[r²SCAN+rVV10 with HSE06 band edges] CdSnP2(100)/MgSiAs2(001) heterostructure (remark: not checked against measurements): valence band offset E_v(CdSnP2) − E_v(MgSiAs2) = 0.02 eV
[r²SCAN+rVV10 with HSE06 band edges] ZnSiAs2(110)/BPO4(100) heterostructure: valence band offset E_v(ZnSiAs2) − E_v(BPO4) = 6.40 eV, conduction band offset E_c(ZnSiAs2) − E_c(BPO4) = -1.54 eV
[r²SCAN+rVV10 with HSE06 band edges] MgAs4(100)/BiAlO3(11-20) heterostructure: valence band offset E_v(MgAs4) − E_v(BiAlO3) = 2.19 eV, conduction band offset E_c(MgAs4) − E_c(BiAlO3) = 0.03 eV
[r²SCAN+rVV10 with HSE06 band edges] InN(0001)A/RbHoS2(0001) heterostructure (remark: 4f levels left out): valence band offset E_v(InN) − E_v(RbHoS2) = -1.23 eV, conduction band offset E_c(InN) − E_c(RbHoS2) = -3.70 eV